DFT results

rhombohedral MgZnAl4O8 (space group No. 160)
functional: LDA
calculated widest gap near the Fermi level: 3.371 eV
calculated gap between filled and empty levels: 3.371 eV

monoclinic BaTa2O6 (space group No. 12), (010) surface plane, 7.8 Å thick film
functional: r2SCAN
calculated smallest direct gap: 4.246 eV
experiment: bulk BaTa2O6 (tetragonal, P4/mbm): band gap 3.8 eV

tetragonal MnCo3Ni4Al8 (space group No. 139)
functional: rVV10
magnetic moment: 0.04 μB per atom

orthorhombic Cs3RbOBr2 (space group No. 71)
functional: r2SCAN
electron effective mass: 0.41 electron masses

trigonal Pd4SeS7 (space group No. 156)
functional: PET-OMat-S (machine-learned potential)
remark: doubtful: it includes the strain energy of another functional's geometry
formation energy: -0.18 eV per atom

tetragonal Ba5Ca (space group No. 123)
functional: HSE06
density of states within about 0.4 eV of the Fermi level: 1.202 states/eV per atom

cubic PuRh3 (space group No. 221), (111) surface plane, 9.1 Å thick film
functional: PBEsol
work function: 4.10 eV

rhombohedral Ti8C4NO3 (space group No. 166)
functional: r2SCAN
lattice constant a: 6.053 Å
lattice constant c: 15.02 Å

trigonal Sn2GeS2Se4 (space group No. 156), neutral point defect H_i, supercell size: 36 atoms
functional: GAM
calculated gap between filled and empty levels: 0.000 eV

trigonal Ti2TaC2N (space group No. 164), (10-10) surface plane, 5.3 Å thick film
functional: r2SCAN
mean distance to the nearest neighbour: 1.984 Å
distance between the film's outermost nuclei: 4.236 Å
shortest distance between two atoms: 1.970 Å

monoclinic Ga8Al3 (space group No. 12), (100) surface plane, 8.5 Å thick film
functional: HSE06
remark: doubtful: the cells may differ in a second way, such as a distortion that only some of them made, so their differences needn't come from the stated change
work function: 4.34 eV

hexagonal Hf2TiAl3 (space group No. 194), (10-10) surface plane, 9.2 Å thick film
functional: MACE-MPA-0 (machine-learned potential)
surface energy: 1.61 J/m²